DFT results

O vacancy–N complex near the amorphous Al₂O₃/bixbyite In₂O₃(001) interface, distance to interface 1: 4.7 Å, bixbyite In₂O₃ side by HSE06 (remark: one site in one model; the defect moves or rebonds away from this site; this method missed its lab check) => isotropic HFCC (14N) of the atom with the largest spin population, charge state +4 39.9 MHz